[optB88-vdW//rev-vdW-DF2] reaction Mo((CH3)3CN)2(N(CH3)2)2* → Mo((CH3)3CN)2(CH3NCH2)(N(CH3)2)* + H* on Mo(110) precovered with 1.1 (CH3)3CN per nm², surface cell area 1.75 nm² (remark: the same calculation in rev-vdW-DF2 missed its lab check on clean surfaces' barriers; an adsorbed state may be short-lived): barrier height from the adsorbed reactant to the transition state = 0.45 eV
[r2SCAN+rVV10//rev-vdW-DF2] reaction Ru(C2H5)Cp(CO)* → RuCp(CO)* + C2H5* on Ru(10-11) (remark: the same calculation in rev-vdW-DF2 missed its lab check; a bond is so stretched that an adsorbate may be little more than its pieces; the barrier may be far too high, as the path may not begin at the reactant's lowest pose; the path may not begin at the reactant's pose): barrier height from the adsorbed reactant to the transition state = 1.05 eV